{"compound": "TaNbN2", "space_group": "Imm2", "system": "B substituting for N (next to 4 Nb and 2 Ta), 12.5% B", "method": "r²SCAN", "remark": "doubtful", "N(E) within ~0.4 eV of E_F [states/eV per atom]": 0.335}
{"compound": "cubic gallium monophosphide(110) surface", "system": "3.8 Å film", "method": "PET-OMat-S+D3(BJ) (machine-learned potential)", "surface energy γ [J m⁻²]": 0.8, "measured": "surface energy = 1.9 J/m² (zinc-blende, (110) face)"}
{"compound": "PtSeS", "space_group": "No. 156", "system": "point defect Sb_S (site 2 of 3), 16.7% Sb", "method": "r2SCAN+D3(BJ)", "length of lattice vector a [Å]": 3.676, "cell length c [Å]": 15.16, "average distance from the dopant site to its 3 nearest neighbors [Å]": 2.618, "ΔV_atom/V_atom [%]": -0.593}
{"compound": "SnGeSi(001) surface", "space_group": "No. 12", "system": "16.0 Å film, hydrogen-capped", "method": "PBE+D3(BJ)", "CBM depth below vacuum [eV]": 4.0}